Relaxed structures from a DFT study of the reaction S-S + H2 → S-H + H-S of one molecule with one S-S bond in amorphous GeS2

They can include metastable forms, forms that only their symmetry keeps from distorting, and reference structures, such as a clean host or a free molecule. Many lattices were held, and may come from another functional. Learned potentials proposed many of the starting structures, and made any amorphous part.

A cell of the film after the reaction (34 Ge, 2 H and 68 S atoms), relaxed in r2SCAN+rVV10:
104
Lattice="13.7177 0.3392 -0.3942 0.3244 13.7285 0.0822 -0.3886 0.0841 14.7193" pbc="T T T"
S 12.698 10.019 -0.065
S 9.942 8.074 -0.01
S 12.979 2.522 0.113
S 2.095 10.688 0.148
Ge 4.849 7.398 0.363
S 2.803 6.455 0.539
S 6.772 6.332 0.692
S 10.213 4.47 0.849
Ge 8.616 13.167 0.975
Ge 8.546 3.055 1.181
S 12.875 6.576 1.163
Ge 11.789 8.533 1.241
S 2.446 0.353 1.335
S 9.434 11.186 1.316
S 9.84 1.052 1.416
S 4.393 3.348 1.389
S 5.044 9.153 1.724
S 6.371 0.171 1.767
S 13.176 12.982 2.067
Ge 0.39 1.004 2.234
Ge 3.249 5.065 2.197
S 11.06 3.942 2.63
S 7.516 3.658 3.051
S 1.453 4.263 3.273
S 9.165 6.855 3.265
S 11.699 9.292 3.341
Ge 11.59 13.799 3.265
Ge 0.219 6.107 3.515
S 4.727 5.99 3.584
Ge 9.317 4.729 3.857
S 1.446 7.912 3.941
Ge 6.412 0.234 3.994
S 4.619 1.511 4.245
S 10.46 12.17 4.271
S 11.879 1.758 4.514
Ge 10.933 7.521 4.455
S 6.158 11.928 4.748
Ge 3.371 7.245 4.832
S 12.586 6.067 4.875
S 4.257 9.249 5.107
S 8.081 1.174 5.153
Ge 9.548 13.169 6.042
S 9.555 4.471 6.054
S 6.718 7.071 6.22
S 0.291 12.174 6.19
Ge 12.478 0.547 6.298
Ge 4.717 1.957 6.412
S 10.1 8.151 6.427
H 3.973 9.253 6.425
S 2.562 2.418 6.676
S 6.142 3.684 6.651
S 3.166 6.193 6.806
Ge 8.744 6.414 6.882
Ge 6.398 12.198 6.948
Ge 5.291 5.651 7.254
S 8.527 11.706 7.35
S 10.986 13.843 7.558
S 5.583 0.445 7.822
S 13.393 1.864 7.83
H 6.237 9.721 7.833
S 5.371 10.687 8.209
Ge 0.996 11.642 8.243
S 1.555 9.489 8.315
Ge 1.872 1.19 8.395
S 2.829 12.809 8.723
S 13.349 5.009 8.912
S 10.287 3.216 9.087
S 8.966 6.382 9.1
S 12.072 8.467 9.347
S 5.268 5.985 9.466
S 13.162 11.985 9.47
Ge 0.07 9.519 10.005
S 2.644 2.402 10.061
Ge 7.286 5.291 10.141
S 7.044 3.072 10.323
Ge 11.986 3.935 10.322
Ge 13.02 6.698 10.321
S 9.284 13.779 10.459
Ge 9.1 2.262 10.695
S 12.883 2.058 11.122
S 1.325 7.019 11.447
S 11.648 5.639 11.744
S 0.939 8.971 11.981
Ge 2.234 1.597 12.117
S 7.804 6.186 12.143
S 9.464 10.718 12.203
Ge 9.681 12.927 12.486
S 1.584 13.355 12.481
S 9.811 2.855 12.716
S 4.441 5.091 12.663
Ge 11.148 9.019 12.942
Ge 11.731 1.737 13.038
S 4.261 1.55 13.075
S 1.448 3.388 13.225
S 4.271 8.578 13.159
S 11.689 13.255 13.336
S 7.806 13.566 13.54
Ge 6.432 5.167 13.577
Ge 3.538 3.47 13.932
S 6.86 3.017 14.115
S 4.67 12.183 14.063
Ge 8.074 10.092 14.238
Ge 2.527 12.809 14.452
Ge 3.843 10.23 14.608

A cell of the film after the reaction (34 Ge, 2 H and 68 S atoms), relaxed in r2SCAN+rVV10:
104
Lattice="14.6854 0.0583 -0.0755 0.0581 14.6414 -0.42 -0.0757 -0.42 13.9816" pbc="T T T"
Ge 13.555 11.758 -0.145
S 0.298 10.064 0.096
S 7.634 11.145 0.415
Ge 7.594 13.357 0.425
S 9.821 14.122 0.397
S 8.129 6.077 0.501
S 14.554 13.57 0.659
Ge 7.457 3.985 0.901
S 11.702 10.985 0.894
Ge 1.554 7.252 1.148
S 3.019 8.946 1.125
S 9.322 3.038 1.761
Ge 10.866 12.684 1.956
S 2.381 5.382 2.058
S 3.207 12.221 2.091
S 5.636 3.897 2.172
S 5.627 7.612 2.433
S 6.922 0.085 2.497
Ge 8.95 0.989 2.478
Ge 7.753 7.028 2.492
S 14.598 7.657 2.537
Ge 1.11 12.866 2.498
Ge 8.035 10.611 2.552
S 9.192 8.722 2.674
Ge 2.47 10.238 2.863
S 12.189 14.066 3.031
S 0.431 10.97 3.471
S 9.423 12.072 3.512
Ge 0.765 5.748 3.553
S 13.973 4.159 3.731
S 6.206 11.01 3.709
S 0.882 0.21 3.944
S 4.679 14.305 3.997
S 8.363 5.614 4.109
Ge 6.514 4.377 4.152
Ge 5.415 8.973 4.196
Ge 10.473 0.621 4.398
S 3.286 9.324 4.734
S 11.469 2.447 5.149
S 7.224 2.472 5.087
Ge 2.67 0.364 5.241
S 4.892 5.316 5.367
S 3.317 2.513 5.526
Ge 5.285 1.453 5.591
S 1.359 5.929 5.693
Ge 14.312 4.592 5.898
S 6.609 8.531 5.996
S 11.937 11.573 6.188
S 9.673 -0.118 6.349
S 10.392 8.25 6.434
H 6.439 12.627 6.423
S 14.144 8.607 6.479
S 12.446 5.399 6.788
Ge 6.173 6.47 6.769
S 2.318 14.027 6.769
Ge 12.313 9.441 6.934
S 5.383 11.916 6.865
S 0.218 2.671 7.015
Ge 11.267 1.298 7.087
S 8.154 5.62 7.348
S 13.165 0.175 7.469
Ge 4.418 13.781 7.545
S 5.826 0.795 7.628
S 8.754 11.06 7.673
Ge 12.531 12.843 7.864
H 1.778 10.963 8.186
Ge 9.656 9.115 8.315
S 3.004 10.442 8.438
S 10.474 2.62 8.661
Ge 11.88 4.377 8.701
S 14.577 12.29 8.69
S 5.318 6.638 8.825
Ge 0.603 3.354 9.096
S 2.117 5.007 9.243
S 11.669 9.584 9.228
Ge 7.497 6.348 9.339
Ge 9.204 12.346 9.391
S 11.051 13.567 9.385
S 7.463 13.74 9.512
S 10.706 5.931 9.694
Ge 12.674 7.294 9.835
S 4.051 13.868 9.753
S 8.334 8.331 9.929
S 5.028 2.907 10.049
S 1.499 1.569 10.102
S 13.514 4.057 10.185
Ge 3.506 11.742 10.154
S 0.432 9.033 10.458
Ge 0.087 11.23 10.75
Ge 3.272 4.013 10.874
S 5.358 10.679 10.86
S 7.981 4.986 11.031
Ge 6.848 12.308 11.101
S 8.865 11.358 11.392
Ge 6.073 4.051 11.626
S 1.934 12.037 11.735
S 12.918 11.872 11.775
S 1.87 2.571 11.868
S 12.31 7.715 12.158
S 4.373 5.354 12.301
Ge 14.394 8.285 12.363
S 6.251 13.658 12.796
S 0.988 6.435 12.994
S 6.794 2.48 13.06

A cell of the film after the reaction (34 Ge, 2 H and 68 S atoms), relaxed in r2SCAN+rVV10:
104
Lattice="14.6854 0.0583 -0.0755 0.0581 14.6414 -0.42 -0.0757 -0.42 13.9816" pbc="T T T"
Ge 13.554 11.756 -0.15
S 0.286 10.063 0.155
S 7.592 11.197 0.447
S 9.81 14.169 0.419
S 8.136 6.105 0.536
Ge 7.584 13.409 0.458
S 14.532 13.575 0.671
Ge 7.47 4.012 0.939
S 11.664 11.014 0.853
Ge 1.573 7.262 1.236
S 3.017 8.97 1.158
S 9.329 3.078 1.819
Ge 10.866 12.708 1.952
S 3.193 12.248 2.113
S 5.64 3.938 2.199
S 2.418 5.408 2.162
S 6.924 0.133 2.537
Ge 8.959 1.022 2.521
Ge 7.751 7.063 2.52
S 5.626 7.651 2.464
Ge 1.093 12.888 2.517
Ge 8.024 10.653 2.575
S 14.654 7.699 2.656
S 9.182 8.764 2.672
Ge 2.46 10.267 2.89
S 12.199 14.079 3.03
S 0.422 10.998 3.506
S 9.428 12.107 3.518
Ge 0.806 5.781 3.66
S 14.002 4.2 3.814
S 6.214 11.045 3.767
S 0.87 0.233 3.964
S 4.666 14.333 4.031
Ge 6.511 4.415 4.181
S 8.354 5.664 4.151
Ge 5.411 9.007 4.229
Ge 10.497 0.63 4.43
S 3.283 9.357 4.762
S 7.214 2.506 5.112
S 11.531 2.432 5.192
Ge 2.655 0.396 5.269
S 4.882 5.345 5.394
S 3.301 2.547 5.537
Ge 5.271 1.49 5.61
S 1.392 5.939 5.804
Ge 14.319 4.627 5.985
S 6.571 8.566 6.054
S 11.884 11.592 6.17
S 14.01 8.543 6.266
S 9.704 -0.111 6.381
S 10.29 8.267 6.421
H 6.446 12.643 6.535
Ge 6.156 6.493 6.806
Ge 12.24 9.432 6.85
S 2.302 14.086 6.813
S 12.45 5.438 6.866
S 5.344 11.968 6.914
Ge 11.313 1.285 7.13
S 0.194 2.693 7.103
S 8.128 5.632 7.392
S 13.201 0.146 7.549
Ge 4.402 13.85 7.584
S 5.817 0.851 7.652
S 8.73 11.083 7.72
Ge 12.534 12.798 7.881
Ge 9.633 9.128 8.331
S 2.797 10.667 8.439
S 14.511 11.91 8.534
H 3.845 9.824 8.558
S 10.49 2.605 8.695
Ge 11.87 4.381 8.755
S 5.298 6.663 8.864
Ge 0.581 3.378 9.183
S 11.679 9.57 9.178
S 2.089 5.039 9.33
Ge 7.48 6.375 9.38
Ge 9.208 12.365 9.432
S 11.072 13.555 9.411
S 7.476 13.775 9.539
S 10.698 5.949 9.734
S 4.075 13.952 9.799
Ge 12.681 7.297 9.857
S 8.32 8.358 9.961
S 5.009 2.944 10.103
S 1.493 1.599 10.181
Ge 3.497 11.838 10.199
S 13.489 4.075 10.265
S 0.563 8.979 10.562
Ge 0.105 11.176 10.722
S 5.331 10.743 10.903
Ge 3.258 4.044 10.95
S 7.968 5.017 11.072
Ge 6.846 12.36 11.136
S 8.849 11.388 11.437
Ge 6.067 4.077 11.678
S 12.937 11.82 11.748
S 1.875 12.141 11.715
S 1.869 2.595 11.948
S 12.315 7.758 12.174
S 4.372 5.375 12.377
Ge 14.412 8.268 12.425
S 6.246 13.715 12.825
S 6.819 2.504 13.098
S 0.947 6.394 13.107
